the tetragonal Zn3SeS2 (116) surface (I-4m2, #119) was studied in DFT (r2SCAN), where its ionization potential (IP) equals 6.17 eV.
The (110) surface of Tl2CdGeTe4 (I-42m) was studied in r2SCAN+rVV10, where its ionization potential (IP) equals 4.48 eV.